compound & space group & case & theory & electron effective mass [m₀] & measured \\
\hline
ordered SrHf$_{0.5}$Ti$_{0.5}$O$_{3}$ & P4/mmm & - & LDA & 0.60 & - \\
ordered Ga$_{0.5}$Al$_{0.5}$N & P3m1 & - & GLLB-SC & 0.27 & - \\
NaSbSeTe & - & 2D form, -1.2% uniaxial strain along a shortest lattice vector & PBEsol & 0.10 & - \\
PbS & P6$_{3}$/mmc & - & PBE & 0.28 & PbS (Fm-3m): electron mass 0.1 m_e \\